{"formula": "Si7C", "sg": "#25", "case": "-1.2% uniaxial strain along [010]", "xc": "PET-MAD-S 1.6 (machine-learned potential)", "volume [Å³ per atom]": 17.1}
{"formula": "W2Se3Te", "sg": "#44", "xc": "r2SCAN+rVV10", "density [g/cm³]": 9.198, "mean distance to the nearest neighbour [Å]": 2.562, "lattice constant a [Å]": 3.356, "lattice constant b [Å]": 27.16, "lattice constant c [Å]": 5.800, "mean distance from Se to its 3 nearest neighbours [Å]": 2.537}
{"formula": "CdZr2C", "sg": "#194", "case": "on the lattice of Zr2InC", "xc": "HSE06 hybrid DFT", "calculated band gap [eV]": 0.00}
{"formula": "GeSi8C", "sg": "R3m", "case": "+1% biaxial strain in the (10-10) plane", "xc": "GGA-PBEsol", "volume [Å³ per atom]": 18.5}
{"formula": "Mg5SSe4", "sg": "#71", "case": "+3.6% uniaxial strain along [010]", "xc": "PET-OMat-S (machine-learned potential)", "energy relative to the unstrained cell [meV/atom]": 7.335, "uniaxial stress, positive in tension [GPa]": 3.029}
{"formula": "Pb2Mg2SeTe3", "sg": "#115", "xc": "r2SCANh", "calculated band gap [eV]": 1.69}
{"formula": "NiSrF6", "sg": "#166", "case": "at 12 GPa", "xc": "M11", "calculated smallest direct gap [eV]": 9.638}
{"formula": "Ge2SnN4", "sg": "#160", "xc": "PET-MAD-S 1.6 (machine-learned potential)", "bulk modulus [GPa]": 212}
{"formula": "VCrBa2SO5", "sg": "#107", "case": "on the lattice of Ba2CrNbSO5", "xc": "PBEsol+DMFT", "largest lasting moment of a d shell in the paramagnet [μB]": 3.013, "largest instantaneous moment of a d shell [μB]": 3.190}
{"formula": "MoW3", "sg": "#71", "xc": "r2SCAN meta-GGA", "resistivity at 300 K [μΩ cm]": 5.4}
{"formula": "Al3NiTa2", "sg": "#194", "xc": "mBEEF", "volume [Å³ per atom]": 14.3}
{"formula": "PbCa2Br6", "sg": "#12", "xc": "DFT-LDA", "formation energy [eV per atom]": -1.96}